rock-salt InN, Fe replacing In, 1 out of 16 | r2SCAN | net spin moment of the cell 5 μB | largest spin moment on one atom 3.948 μB
Ag2CdGeS4 (Pmn2_1), As replacing S (site 2 of 3), 1 out of 16 | LDA (remark: doubtful: the moment doesn't fit the electron count, so bands are partly filled on this k-mesh) | net spin moment of the cell 0.779 μB | largest spin moment on one atom 0.384 μB
MnSb2S4 (P-1), P substituting for S (site 4 of 4), 1 in 16 | MS2 (remark: not the ground state) | net spin moment of the cell 19 μB | largest spin moment on one atom 4.344 μB
TiMnTe4 (P-3m1), neutral vacancy on the Mn sublattice, simulation box of 24 atoms | HISS | net spin moment of the cell 5.776 μB | largest spin moment on one atom 3.976 μB
CsB3H8 (Cmcm), neutral vacancy on the Cs sublattice, simulation box of 72 atoms | r2SCAN | net spin moment of the cell 1 μB | largest spin moment on one atom 0.076 μB
LuGe2TaO8 (I-4), neutral vacancy on the Ge sublattice (site 2 of 2), simulation box of 24 atoms | LDA | net spin moment of the cell 4 μB | largest spin moment on one atom 0.430 μB
ScBr3, Se replacing Br in a sheet, 16.7% Se doping | MS-PBEl | net spin moment of the cell 1 μB | largest spin moment on one atom 0.523 μB
BaSrNCl (R3m), neutral Sr vacancy, 28-atom cell | r2SCAN | net spin moment of the cell 2 μB | largest spin moment on one atom 0.613 μB
Y2LuAlO6 (R-3), Hf replacing Y, 1 out of 8 | TM | net spin moment of the cell 1 μB | largest spin moment on one atom 0.282 μB
zinc-blende ZnO, Co replacing Zn, 1 out of 16 | WC | net spin moment of the cell 3.074 μB | largest spin moment on one atom 2.570 μB
CoCrFeO4 (Imma), neutral Co-on-Cr antisite defect, simulation box of 28 atoms | HISS (remark: not the ground state) | net spin moment of the cell 45 μB | largest spin moment on one atom 4.104 μB
powellite (CaMoO4), Gd replacing Ca, 1 out of 4 | r2SCAN | net spin moment of the cell 7.998 μB | largest spin moment on one atom 6.768 μB